DFT results

Calculations on HfNBr in Pmmn (at 600 K) with r2SCAN+rVV10 yield a median group speed of heat-carrying modes in the direction of poorest heat conduction of 1.3 km s⁻¹ and a median τ of heat-carrying phonons along the direction of lowest κ of 26 ps.

With DFT-r2SCAN, we obtain for monoclinic ordered Mg₀.₅Hg₀.₅S in Cm, no. 8 (at a temperature of 300 K) a median group speed of heat-carrying modes in the direction of poorest heat conduction of 0.91 km s⁻¹ and a median τ of heat-carrying phonons along the direction of lowest κ of 9.3 ps.

With r2SCAN+U, we obtain for monoclinic Co₅Sr₆O₁₅ in C2, no. 5 (at a temperature of 600 K) a v_median of heat carriers along the axis of largest κ of 2.7 km s⁻¹ and a median relaxation time τ of the heat carriers in the direction of maximum thermal conductivity of 0.40 ps.

Calculations on orthorhombic Sr₃BCNCl₂ in Pnma, no. 62 (at a temperature of 600 K) with DFT-r2SCAN yield a v_median of heat carriers along the axis of largest κ of 1.7 km s⁻¹ and a median relaxation time τ of the heat carriers in the direction of maximum thermal conductivity of 1.5 ps.

Calculations on orthorhombic IrGe in Pnma, no. 62 (at a temperature of 300 K) with DFT-r2SCAN yield a v_median of heat carriers along the axis of largest κ of 1.9 km s⁻¹ and a median relaxation time τ of the heat carriers in the direction of maximum thermal conductivity of 8.2 ps.

Calculations on VBr2 in P-3m1 (at 300 K) with r2SCAN+U+rVV10 yield a median group speed of heat-carrying modes in the direction of poorest heat conduction of 1.1 km s⁻¹ and a median τ of heat-carrying phonons along the direction of lowest κ of 26 ps.

Calculations on monoclinic Tl₂B₂Se₇ in C2/c, no. 15 (at a temperature of 300 K) with r2SCAN+rVV10 yield a median group speed of heat-carrying modes in the direction of poorest heat conduction of 0.92 km s⁻¹ and a median τ of heat-carrying phonons along the direction of lowest κ of 16 ps.

Calculations on NaErO2 in R-3m (at 600 K) with DFT-r2SCAN yield a v_median of heat carriers along the axis of largest κ of 2.6 km s⁻¹ and a median relaxation time τ of the heat carriers in the direction of maximum thermal conductivity of 3.5 ps.

Calculations on tetragonal Mn₂SrAs₂ in I4/mmm, no. 139 (at a temperature of 300 K) with DFT-r2SCAN yield a v_median of heat carriers along the axis of largest κ of 1.4 km s⁻¹ and a median relaxation time τ of the heat carriers in the direction of maximum thermal conductivity of 4.9 ps.

Calculations on Y2HfO5 in Pnma (at 600 K) with DFT-r2SCAN yield a median group speed of heat-carrying modes in the direction of poorest heat conduction of 2.2 km s⁻¹ and a median τ of heat-carrying phonons along the direction of lowest κ of 9.5 ps.

With DFT-r2SCAN, we obtain for monoclinic nickel diphosphide (at a temperature of 600 K) a median group speed of heat-carrying modes in the direction of poorest heat conduction of 2.5 km s⁻¹ and a median τ of heat-carrying phonons along the direction of lowest κ of 34 ps.

Calculations on hexagonal ThK₂F₆ in P6̄2m, no. 189 (at a temperature of 300 K) with DFT-r2SCAN yield a v_median of heat carriers along the axis of largest κ of 2.3 km s⁻¹ and a median relaxation time τ of the heat carriers in the direction of maximum thermal conductivity of 2.2 ps.